Computed values

ordered Ca2PCl0.5I0.5 (R-3m) by r²SCAN+D3(BJ)-ATM => static permittivity 12
Fr3AtI2Br3Cl3 (Cm) by r²SCAN => static permittivity 8
zinc hafnium oxide Zn2HfO4 (Cmmm) by r²SCAN+D3(BJ)-ATM => static permittivity 23
CaGa2SiN4 (I-42m), at 3 GPa by r²SCAN => static permittivity 11